Computed values

Within r2SCAN+U, Li2MnV(PO4)2F2 (space group P-1) is found to have a shear modulus of 54 GPa and a Young's modulus of 134 GPa.

Within PBEsol, Nb$_2$RuB$_2$ (space group P4/mnc, tetragonal) (compare: mixture) is found to have a volume in PBEsol of 11.65 Å³ per atom and a formation energy in PBEsol of -0.673 eV per atom.

Cs$_2$Te$_3$ (space group Cmc2$_1$, orthorhombic) was studied in r2SCAN+rVV10, where its bulk modulus equals 14 GPa.

Within HSE06, Ag2AuF (space group R3m) is found to have a computed band gap of 0.00 eV.